Calculated properties

gaseous AlMe(PH3), name: methyl(phosphine)aluminium
functional: ωB97M-V//ωB97X-D3(BJ)
Al 3s share of the orbital emptied by vertical ionization: 43 %
Al 3p share of the orbital emptied by vertical ionization: 25 %
C 2p share of the orbital emptied by vertical ionization: 20 %
share of the orbital emptied by vertical ionization that lies outside the free atoms' occupied shells: 4 %
root-mean-square radius of the orbital emptied by vertical ionization: 1.9 Å

gaseous AlCl, name: aluminium monochloride
functional: ωB97M-V//ωB97X-D3(BJ)
Al 3s share of the orbital emptied by vertical ionization: 62 %
Cl 3p share of the orbital emptied by vertical ionization: 23 %
Al 3p share of the orbital emptied by vertical ionization: 12 %
root-mean-square radius of the orbital emptied by vertical ionization: 1.8 Å

gaseous Al(OAc), name: (acetato)aluminium
functional: ωB97M-V//ωB97X-D3(BJ)
Al 3s share of the orbital emptied by vertical ionization: 62 %
O 2p share of the orbital emptied by vertical ionization: 16 %
Al 3p share of the orbital emptied by vertical ionization: 15 %
root-mean-square radius of the orbital emptied by vertical ionization: 1.8 Å